Computed values

r²SCAN+U run on Sr3CoRhO6 [C2/c] finished: phonon cutoff frequency = 632 cm⁻¹, frequency of the uppermost LO branch as q → 0 = 630 cm⁻¹, first moment of the normalized phonon density of states = 288 cm⁻¹, Debye temperature from the mean phonon frequency = 552 K, width of the widest forbidden frequency range between phonon bands = 19 cm⁻¹, zero-point energy correction = 53.5 meV per atom
DFT-r2SCAN run on WC-type VN finished: phonon cutoff energy = 85 meV
DFT-r2SCAN run on orthorhombic Sc₃AsO₇ [No. 20] finished: max. longitudinal piezo coefficient e = 0.29 C/m², maximum longitudinal piezoelectric strain coefficient = 1.6 pC/N, largest shear piezoelectric strain coefficient = 7.0 pC/N, abs(dh) = 0.0 pC/N, longitudinal piezoelectric g constant maximised over direction = 8.7 mV m/N, highest electromechanical coupling constant K² (thickness mode) = 0.1 %
DFT-r2SCAN run on monoclinic YBiO₄ [No. 14] finished: high-frequency relative permittivity = 5.37, ionic dielectric constant ε_ion = 13.5, index of refraction (n) = 2.32, optical anisotropy Δn = 0.126, reflectance R (hν < Eg) = 0.158, electronic polarizability volume = 11.4 Å³ per formula unit
r²SCAN + spin-orbit coupling run on monoclinic BaCu₂F₈ [No. 5], free carriers (electrons) (remark: The undoped crystal's own electrons and holes change the coefficient by 10 μV/K or more up to 10¹⁹ per cm³ at 900 K, and the second set's often at heavier doping and lower temperature too. Those values hang on the gap, and on giving electrons and holes the same relaxation time. r2SCAN usually makes a gap too narrow. HSE06 gives these bands a gap of 3.42 eV; The electrons are so heavy that they may hop rather than move in bands, which the calculation assumes) finished: Seebeck coefficient at room temperature and a carrier concentration of 1e+18 cm⁻³ = -796 μV K⁻¹, Seebeck coefficient at room temperature and a carrier concentration of 1e+19 cm⁻³ = -597 μV K⁻¹, Seebeck coefficient at room temperature and a carrier concentration of 1e+20 cm⁻³ = -399 μV K⁻¹, Seebeck coefficient at room temperature and a carrier concentration of 1e+21 cm⁻³ = -202 μV K⁻¹
r²SCAN and r²SCAN+rVV10 run on hexagonal CsMgCl₃ [No. 194] finished: wavenumber of the highest-lying longitudinal polar phonon = 357 cm⁻¹
DFT-r2SCAN run on α-LiAlO2 [R-3m] finished: wavenumber of the highest-lying longitudinal polar phonon = 856 cm⁻¹
DFT-r2SCAN run on D03 Ta3W [Fm-3m], at 600 K finished: phonon frequency below which 50% of the heat is carried = 109 cm⁻¹, phonon frequency below which 90% of the heat is carried = 150 cm⁻¹
DFT-r2SCAN run on triclinic Nb₁₂MoO₃₃ [No. 1] (remark: signs depend on the cell's orientation) finished: piezoelectric modulus d11 = -0.2 pC/N, piezoelectric modulus d12 = 0.1 pC/N, piezoelectric modulus d13 = 0.1 pC/N, piezoelectric modulus d14 = -1.5 pC/N, piezoelectric modulus d15 = 0.0 pC/N, piezoelectric modulus d16 = 0.1 pC/N
r²SCAN+rVV10 run on triclinic BaBi₂F₁₂ [No. 2] finished: formation energy = -2.54 eV per atom
DFT-HSE06 run on tetragonal FePtInO₆ [No. 102] finished: high-frequency relative permittivity = 13.0, index of refraction (n) = 3.61, optical anisotropy Δn = 0.237, reflectance R (hν < Eg) = 0.320, electronic polarizability volume = 19.7 Å³ per formula unit
DFT-r2SCAN run on trigonal La₆MgSn₂S₁₄ [No. 143] finished: calculated band gap = 2.44 eV
r²SCAN + spin-orbit coupling run on NaNiIO6 [P312], holes (remark: The holes are so heavy that they may hop rather than move in bands, which the calculation assumes) finished: highest power factor normalised by the relaxation time at room temperature = 12 ×10¹⁰ W/(m K² s), highest power factor normalised by the relaxation time at 600 K = 20 ×10¹⁰ W/(m K² s), highest power factor normalised by the relaxation time at 900 K = 20 ×10¹⁰ W/(m K² s)
r²SCAN+rVV10 run on orthorhombic Ag₂SnSiTe₄ [No. 42] finished: average on-site harmonic force constant for silver = 44 N/m, average on-site harmonic force constant for tin = 65 N/m, average on-site harmonic force constant for silicon = 173 N/m, average on-site harmonic force constant for tellurium = 103 N/m
HSE06 + spin-orbit coupling run on trigonal AgVTeO₆ [No. 163], hole-type charge carriers finished: Seebeck coefficient at 900 K and a carrier concentration of 1e+18 cm⁻³ = 300 μV K⁻¹, Seebeck coefficient at 900 K and a carrier concentration of 1e+19 cm⁻³ = 574 μV K⁻¹, Seebeck coefficient at 900 K and a carrier concentration of 1e+20 cm⁻³ = 386 μV K⁻¹, Seebeck coefficient at 900 K and a carrier concentration of 1e+21 cm⁻³ = 194 μV K⁻¹
r²SCAN+rVV10 run on AgSb2F12 [P-1] finished: average on-site harmonic force constant for silver = 199 N/m, average on-site harmonic force constant for antimony = 779 N/m, average on-site harmonic force constant for fluorine = 163 N/m